DFT results

ωB97X-D3(BJ) run on gaseous Ta(NEt2)⁺, quartet, rearranged, cation of: (diethylamido)tantalum (remark: a ground state's spin is unsure) finished: zero-point energy = 3.792 eV
ωB97X-D3(BJ) run on gaseous In(tBu)2⁺, singlet, cation of: bis(tert-butyl)indium finished: zero-point energy = 6.609 eV